DFT results

Crystal  Symmetry  Theory  Incompressibility [GPa]
niobium tungsten carbide (Nb$_2$W$_5$C$_7$)  P-6m2  MACE-MPA-0 (machine-learned potential)  434
Ta-W-Mo compound Ta$_2$W$_3$Mo$_2$  C2/m  PET-OMat-S (machine-learned potential)  253